First-principles data

| formula | symmetry | system | method | wire-grid extinction ratio (ER) at λ = 365 nm [dB] | optical transmission through the wire-grid polarizer (WGP) at 365 nm [%] |
|---|---|---|---|---|---|
| Sc2O | I4_1/amd | - | Meep, on r²SCAN | 17.1 | 62 |
| Y5GeSi2 | I4/mcm | - | Meep, on r²SCAN | 21.6 | 66 |
| NaSr7 | Fm-3m | - | Meep, on r²SCAN | 4.8 | 44 |
| V8BaO16 | P-1 | gap: own, wavelength: 365, period: 100, width: 30, height: 150 | Meep, on r²SCAN+U | 9.0 | 81 |
| Zn11Mn3 | Immm | - | Meep, on r²SCAN | 29.3 | 71 |
| PdY2Sb2 | P-4m2 | - | Meep, on r²SCAN+rVV10 | 27.6 | 66 |
| cubic GaSb | - | - | Meep, on r²SCAN+rVV10 with the gap of HSE06 | 36.4 | 60 |
| Tc4Al11 | P-1 | - | Meep, on r²SCAN | 48.3 | 60 |
| CaPdGe | Imm2 | - | Meep, on r²SCAN | 21.7 | 64 |
| Ga2FeMn | P4/mmm | - | Meep, on r²SCAN | 41.2 | 63 |
| B20 RhSi | P213 | - | Meep, on r²SCAN | 30.4 | 65 |
| PtCoSc4 | I422 | - | Meep, on r²SCAN | 22.1 | 65 |